DFT results

Formula  System  Method  Remark  Result
(2×1)-reconstructed Si(100) surface with each dimer atom capped by a single H  band of the O-C stretch of CH3 bonded to O (mixed with the C-C stretch of CH2 bonded to C and Si; 3 modes per cell) at the reacting site after the step Si-H* + Si(nPr)(OMe)3 → Si-Si(nPr)(OMe)2* + MeOH, 1.2 nm² per periodic cell  PBEsol  the product may have lower forms  mean length of the stretching bonds 1.418 Å
alpha-cristobalite SiO₂ (101) surface carrying 4.9 × 10¹⁴ single silanols/cm²  band of the O-H stretch of OH bonded to Si (one mode per cell) at the reacting site after the step O-HfBr3* + H → O-HfBr2* + HBr (earlier: HfBr4 binds at O-H and loses Br as HBr), 1.6 nm² per periodic cell  PBEsol  the product may have lower forms  mean length of the stretching bonds 0.972 Å
amorphous InGaZnO₄ with a surface OH density of 6.9 nm⁻²  band of the O-H stretch of OH bonded to Ga and Mo (one mode per cell) at the reacting site before the step O-H* + O-MoO2Cl* → (O)2MoO2* + HCl (earlier: MoO2Cl2 binds at O-H and loses Cl as HCl), 1.2 nm² per periodic cell  rev-vdW-DF2  one small patch, and a learned potential made the glass  mean length of the stretching bonds 0.973 Å
β-Si₃N₄(0001) with surface densities of 6.0 nm⁻² for NH₂ and 6.0 nm⁻² for NH  band of the symmetric N-H stretch of weakly hydrogen-bonded NH2 bonded to Si (3 modes per cell) at the reacting site before the step N-H* + SiPh(OMe)3 → N-SiPh(OMe)2* + MeOH, 1.5 nm² per periodic cell  PBEsol  -  mean length of the stretching bonds 1.023 Å
hydroxyl-terminated α-Al₂O₃(0001) (15.3 μ-OH/nm²)  band of the antisymmetric C-H stretch of CH3 bonded to O (4 modes per cell) at the reacting site after the step O-H* + SiPh(OMe)3 → O-SiPh(OMe)2* + MeOH, 1.4 nm² per periodic cell  PBEsol  the product may have lower forms  mean length of the stretching bonds 1.105 Å
Mo(110) with a (2×1) half-layer of O in threefold hollows  band of the symmetric N-H stretch of NH2 bonded to Mo and N (one mode per cell) at the reacting site after the step N2H4 → NHNH2* + H* (N2H4 dissociates at a bond to H), 1.1 nm² per periodic cell  PBEsol  the product may have lower forms  mean length of the stretching bonds 1.033 Å
clean (100) face of germanium with p(2×2)-ordered buckled dimers  band of the symmetric C-H stretch of CH3 bonded to N (the lower in wavenumber of 2 such; one mode per cell) at the reacting site after the step Hf(NEtMe)4 → Hf(NEtMe)3* + NEtMe*, 1.3 nm² per periodic cell  rev-vdW-DF2  the product may have lower forms  mean length of the stretching bonds 1.110 Å
hydroxylated m-HfO₂(001) with 7.6 bridging OH/nm²  band of the antisymmetric Hf-O stretch of O bonded to three Hf (the 3rd highest in wavenumber of 3 such; one mode per cell) at the reacting site after the step O-H* + O-HfCl3* → (O)2HfCl2* + HCl (earlier: HfCl4 binds at O-H and loses Cl as HCl; one surface proton had also moved), 1.1 nm² per periodic cell  r2SCAN+rVV10  the product may have lower forms  mean length of the stretching bonds 1.997 Å; Cartesian force constant between the bond's two atoms (along the bond) 13.5 eV/Å²
clean Ru(0001)  band of the symmetric Ru-N stretch of N bonded to two C and two Ru (mixed with the motion of the slab's own bonds; one mode per cell) at the reacting site before the step NMe2* → MeN=CH2* + H* (earlier: NMe2 is adsorbed alone), 1.0 nm² per periodic cell  r2SCAN+rVV10  -  mean length of the stretching bonds 2.136 Å; Cartesian force constant between the bond's two atoms (along the bond) 5.3 eV/Å²; share of the named motion in the band 41 %
GaN(10-10) with NH₂ and H coadsorbed one per site on all first-layer Ga and N atoms respectively  band of the N-H stretch of hydrogen-bonded NH2 bonded to Ga (one mode per cell) at the reacting site after the step N-H* + HfCl4 → N-HfCl3* + HCl, 1.0 nm² per periodic cell  r2SCAN+rVV10  the product may have lower forms  mean length of the stretching bonds 1.028 Å; Cartesian force constant between the bond's two atoms (along the bond) 36.1 eV/Å²; hydrogen-bond length from H to N 2.11 Å
bare (100) facet of MgO  band of the C-H stretch of CH3 bonded to N (the 2nd highest in wavenumber of 3 such; 2 modes per cell) at the reacting site after the step SiMe3(NMe2) → SiMe3* + NMe2*, 1.4 nm² per periodic cell  rev-vdW-DF2  the product may have lower forms  mean length of the stretching bonds 1.119 Å